Simulation summary

rev-vdW-DF2 predicts that Ti(OMe)4 adsorbed on bare RuAl(110) (coverage 1.00 per nm², intact) (remark: the same calculation in r2SCAN+rVV10 missed its lab check; counts from the monomer, though the vapour can be largely dimers) has an adsorption energy (negative if bound) of -2.42 eV. r2SCAN + T-matrix and Boltzmann transport gives a substitutional phosphorus impurity at the oxygen site in B4 ZnO (charge state q = 0, spin S = 1/2, defect density 1×10²⁰ cm⁻³, relaxation time approximation at 300 K) (remark: this method missed its lab check; leaves out scattering by the defect's spin or reorientation; the change in the bonds probably reaches beyond the atoms calculated) a phonon frequency (below which 50% of the heat is carried) of 2.3 THz and a phonon mean free path (below which 50% of the heat is carried) of 54 nm. optB88-vdW//r2SCAN+rVV10 predicts that the reaction O-[C3H9Si]* + Ru(EtCp)2 → O-Ru(EtCp)* + [C3H9Si]EtCp (Ru(EtCp)2 = bis(ethylcyclopentadienyl)ruthenium) at a full inhibitor layer of (dimethylamino)trimethylsilane (bound by SiMe3(NMe2) + H* → SiC3H9* + C2H7N; 3.9 per nm²) on amorphous Ta2O5 with 4.7 OH per nm² (1.27 nm² cell) (remark: not checked against measurements; from a constrained structure, not a true saddle; one patch of a glass that a learned potential made; the slab has a lower form) has a transition-state energy (relative to the separated reactants) of 5.55 eV. r2SCAN + T-matrix and Boltzmann transport predicts that a substitutional copper dopant in cubic diamond (C) (charge state 0, 3 unpaired spins, defect concentration 1e20 cm⁻³, at 300 K in the relaxation time approximation) (remark: this method missed its lab check; leaves out scattering by the defect's spin or reorientation) has a phonon frequency (below which 50% of the heat is carried) of 10 THz and a phonon mean free path (below which 50% of the heat is carried) of 220 nm. ωB97M-V/SMD//B3LYP-D4 gives the third transition state in the aqueous cleavage of the Si-O bond of SiF3-OSi(OH)3 (a cluster model of SiO2) by H2F3⁻ (3 further explicit waters, etchant at 1 mol/L, associative path; at this point: H transfer) a Si-O Wiberg bond order (bond to the leaving group) of 0.43, an intrinsic atomic orbital charge on the central Si of 2.00 e and an intrinsic atomic orbital charge on the leaving O of -0.93 e. LAK + Boltzmann transport with a constant mean free path predicts that Ag1 Ge1 Li2 in R-3m (geometry optimized at the r²SCAN level) (remark: not checked against measurements) has a transverse orbital magnetoresistance Δρ/ρ (averaged over three axes, with field times mean free path at 100 T nm) of 1.7 %, a transverse orbital magnetoresistance Δρ/ρ (averaged over three axes, with field times mean free path at 1000 T nm) of 55 %, a longitudinal orbital magnetoresistance Δρ/ρ (averaged over three axes, with field times mean free path at 100 T nm) of 1.4 % and a longitudinal orbital magnetoresistance Δρ/ρ (averaged over three axes, with field times mean free path at 1000 T nm) of 21 %. rev-vdW-DF2 gives an adlayer of CoCp on Si-terminated CoSi2(111) (1.49 nm² cell) (remark: not checked against measurements) a mean formation energy per adsorbate (4.7 per nm², against Co(s), CH4(g) and H2(g)) of 5.57 eV. r2SCAN meta-GGA predicts that GaAs (F-43m) with Cd replacing 1.56% of the Ga atoms (3.4×10²⁰ cm⁻³) (periodic dopants in the neutral charge state, lattice vectors of the r2SCAN-relaxed undoped host) (remark: not checked against measurements) has a theoretical change in the band gap from the dopants' lattice strain alone of -0.025 eV. HSE06-D3(BJ)//r2SCAN+rVV10 gives the reaction O-[C4H12NSi]* + HfI4 → O-HfI3* + [C4H12NSi]I at a full inhibitor layer of bis(dimethylamino)dimethylsilane (bound by SiMe2(NMe2)2 + H* → SiC4H12N* + C2H7N; 1.7 per nm²), less one molecule per cell, on amorphous HfO2 with 6.7 OH per nm² (1.19 nm² cell) (remark: not checked against measurements; one patch of a glass that a learned potential made) a transition-state energy (relative to the separated reactants) of -0.31 eV, an activation barrier (from the adsorbed state) of 1.60 eV, a reaction energy (from the separated reactants to the adsorbed products) of -1.27 eV and a reaction energy (from the separated reactants to the separated products) of -0.08 eV. HSE06 on r2SCAN geometries gives SiGe (F-43m) with Bi on 3.7% of the Si sites (8.7×10²⁰ cm⁻³) (ordered alloy, periodic array of neutral dopants, at the undoped r2SCAN lattice, no spin-orbit coupling) (remark: this method missed its lab check; the Fermi level is uncertain) a Fermi level above the valence band edge of 1.296 eV. r2SCAN+rVV10 predicts that yttrium-doped tetragonal Hf0.5Zr0.5O2 (P42/nmc), 6.25% of cation sites, with O vacancies on 1.56% (compensating) plus 3.12% (uncompensated) of O sites (cell and ions relaxed to zero stress, single Hf15Zr15Y2O61 SQS cell) (remark: not checked against measurements) has a mean optical permittivity of 5.23. HSE06 hybrid DFT gives wurtzite GaN with P on 4.17% of the anion sites (stress-free, Ga48P2N46 cell) (remark: this method missed its lab check) a theoretical band gap (counting any defect levels) of 2.79 eV.